Calculated properties

## Cu2O11Ta4 (No. 15), temperature: 300
Boltzmann equation in the hybrid HSE06 results
direction-averaged lattice thermal conductivity κ_lat at 300 K from the HSE06 phonon BTE: 2.59 W/mK
mode-averaged relative phonon linewidth ⟨Γ/ω⟩ (HSE06 + BTE, 300 K): 3.03 %
relative weight of the Wigner coherence term in κ_lat at 300 K (BTE with the HSE06 hybrid functional): 25.21 %

## B2HfO5 (No. 4), temperature: 300
Boltzmann equation in the hybrid HSE06 results
direction-averaged lattice thermal conductivity κ_lat at 300 K from the HSE06 phonon BTE: 14.70 W/mK
HSE06 lattice thermal conductivity along the least conductive direction at 300 K: 10.0 W/mK
κph anisotropy ratio (max/min, 300 K, HSE06-BTE): 1.74
mode-averaged relative phonon linewidth ⟨Γ/ω⟩ (HSE06 + BTE, 300 K): 0.94 %
relative weight of the Wigner coherence term in κ_lat at 300 K (BTE with the HSE06 hybrid functional): 1.86 %

## BBe2O6V (No. 5), temperature: 300, grain: 20
Boltzmann equation in the hybrid HSE06 results
direction-averaged lattice thermal conductivity κ_lat at 300 K from the HSE06 phonon BTE: 22.48 W/mK
min. principal κL (300 K, BTE, HSE06): 18.61 W/mK
κph anisotropy ratio (max/min, 300 K, HSE06-BTE): 1.39
mode-averaged relative phonon linewidth ⟨Γ/ω⟩ (HSE06 + BTE, 300 K): 0.93 %
relative weight of the Wigner coherence term in κ_lat at 300 K (BTE with the HSE06 hybrid functional): 1.07 %
average lattice thermal conductivity at 300 K for a grain size of 20 nm (HSE06): 7.1 W/mK

## BeMgSe2 (No. 122), temperature: 300
Boltzmann equation in the hybrid HSE06 results
direction-averaged lattice thermal conductivity κ_lat at 300 K from the HSE06 phonon BTE: 19.19 W/mK
min. principal κL (300 K, BTE, HSE06): 17.34 W/mK
κph anisotropy ratio (max/min, 300 K, HSE06-BTE): 1.16
mode-averaged relative phonon linewidth ⟨Γ/ω⟩ (HSE06 + BTE, 300 K): 0.59 %
relative weight of the Wigner coherence term in κ_lat at 300 K (BTE with the HSE06 hybrid functional): 0.75 %